Crystal; Symmetry; Case; Functional; Remark; Result; observed
SrIrO3; #63; -; DFT-PBEsol; -; magnetic moment 0.07 μB per atom; -
Ga5P3NAs; #8; -; DFT-PBE; -; volume 19.2 Å³ per atom; -
PbPd2As2; #129; -; PET-MAD-S 1.6 (machine-learned potential); -; formation energy -0.23 eV per atom; -
CoTa2O6; P42/mnm; neutral O vacancy (site 1 of 2), 36-atom cell; DFT-PBEsol; -; "net spin moment of the cell 10 μB; largest spin moment on one atom 2.377 μB"; -
Cu2GaBSe4; #82; neutral Ga antisite on the B site (Ga(B)), 32-atom cell, μ_i = μ_i(pure element); PET-MAD-S 1.6 (machine-learned potential); -; formation energy -1.19 eV; -
BiSb3Se2Te4; -; Ti substituting for Sb (site 2 of 3) in a sheet, 1 in 6; SCAN; doubtful; ionization energy 4.58 eV; -
cadmium oxide; -; (001)-oriented film, roughly 12 Å in thickness, outermost Cd sites occupied by Zn; DFT-PBEsol; doubtful; density of states within about 0.2 eV of the Fermi level 0.054 states/eV per atom; -
Zn2SeTe; R3m; neutral Te vacancy, 28-atom cell, from the pure elements; DFT (LDA); doubtful: it includes the strain energy of another functional's geometry; formation energy 2.96 eV; -
Ga5P4As; #8; neutral vacant P site (Va(P)) (site 4 of 4), 30-atom cell, μ_i = μ_i(pure element); DFT-r2SCAN; doubtful: it includes the strain energy of another functional's geometry; formation energy 3.84 eV; -
SnSi5; #12; -; PET-OMAD-S (machine-learned potential); -; bulk modulus 76 GPa; -
GeBiSbTe4; #160; two-dimensional (2D) nanosheet, 1-layer; DFT-HSE06; -; calculated smallest direct gap 0.809 eV; bulk GeBiSbTe4 (trigonal, R-3m): band gap 0.2 eV
alpha-bismuth oxide; -; (010) face, 4.0 Å thin film; HSE06@PBE; -; ionization energy 6.21 eV; -